First-principles data

With r²SCAN, we obtain for O interstitial defect in a low-density amorphous InGaZnO₄ network (4.75 g cm⁻³) (charge -1, with O bonded to Ga at 1.91 Å, In at 2.27 Å) (remark: a learned potential made the glass) a Bader charge of that O of -0.77 e.
Calculations on interstitial O in amorphous In-Zn-O with an In/Zn atomic ratio of 1/1 (charge -1, with O bonded to Zn at 1.94 Å, Zn at 2.14 Å, In at 2.17 Å, In at 2.19 Å) with r²SCAN (remark: a learned potential made the glass) yield a Bader charge of that O of -1.14 e.
With r²SCAN, we obtain for interstitial O in amorphous Ga-Zn-O with an Ga/Zn atomic ratio of 5/1 (charge -1, with O bonded to Ga at 1.88 Å, Ga at 1.98 Å) (remark: a learned potential made the glass) a Bader charge of that O of -1.01 e.
Calculations on interstitial O in amorphous Ga-Zn-O with an Ga/Zn atomic ratio of 1/5 (charge -1, with O bonded to Zn at 1.91 Å, Ga at 1.95 Å, Zn at 2.03 Å, Zn at 2.46 Å) with r²SCAN (remark: a learned potential made the glass; a lower form of another sort isn't counted) yield a Bader charge of that O of -1.13 e.
With r²SCAN, we obtain for interstitial O in amorphous In-Ga-Zn oxide (In:Ga:Zn = 1:3:6) (charge -1, with O bonded to Zn at 1.95 Å, Zn at 1.98 Å, Zn at 2.02 Å) (remark: a learned potential made the glass) a Bader charge of that O of -1.00 e.
With r²SCAN, we obtain for interstitial O in amorphous In-Ga-O with an In/Ga atomic ratio of 3/1 (defect of charge -1, O–Ga, O–In and O–In bonds 1.87, 2.25 and 2.54 Å long, respectively) (remark: a learned potential made the glass) a Bader charge of that O of -0.99 e.
Calculations on amorphous indium gallium zinc oxide (In:Ga:Zn = 4:2:3 in atomic ratio) with interstitial oxygen (charge -1, with O bonded to Zn at 1.98 Å, In at 2.17 Å, In at 2.32 Å, In at 2.57 Å) with r²SCAN (remark: a learned potential made the glass) yield a Bader charge of that O of -1.05 e.
With r²SCAN, we obtain for interstitial O in amorphous In-Ga-Zn oxide (In:Ga:Zn = 3:2:1) (charge -1, with O bonded to In at 2.14 Å, In at 2.15 Å, Ga at 2.15 Å) (remark: a learned potential made the glass) a Bader charge of that O of -1.00 e.